DFT results

[r2SCAN-D4//ωB97X-D3(BJ)] gaseous ReCl, name: rhenium monochloride (remark: a ground state's spin is unsure): spin-state splitting Eel(septet) − Eel(quintet) = -0.31 eV